Computed values

| crystal | symmetry | case | theory | average volume per atom [Å³ per atom] |
|---|---|---|---|---|
| ZnTlN3O6 | R3 | - | DFT (PBEsol) | 12.3 |
| CaCuAs | P6<sub>3</sub>/mmc, hexagonal | - | DFT (PBEsol) | 19.4 |
| RbKSc<sub>2</sub>As<sub>2</sub>O | I4mm, tetragonal | - | SevenNet-l3i5 (machine-learned potential) | 24.2 |
| Ca<sub>4</sub>Sn<sub>2</sub>S<sub>3</sub>O<sub>5</sub> | Pm, monoclinic | biaxial ε<sub>∥</sub> = -0.5%, (001) plane | PET-OMat-S+D3(BJ) (machine-learned potential) | 17.2 |